Simulation summary

Task: estimate the PBE result for ScInO3 in R-3c.
Answer: lattice constant a 5.552 Å, lattice constant c 14.25 Å, density 5.439 g/cm³ and mean distance to the nearest neighbour 2.073 Å